Calculated properties

When V3WGe8 (Immm) is calculated with r2SCAN meta-GGA, the volume is 15 Å³/atom.
When TlOBr (Pmmn) (in the TlOCl lattice) is calculated with r2SCAN+D3(BJ), the bulk modulus is 61 GPa.